Task: estimate the DFT (r2SCAN) result for the In-Pt complex formed by replacing two Ag atoms with one In and one Pt in Ag (#225) (supercell of 108 sites, pair distance 2.78 Å, ideal sites 2.90 Å apart, 4 shared host neighbours).
Answer: shortest Pt-Ag interatomic distance 2.89 Å and offset Δr(Pt) from the lattice site 0.04 Å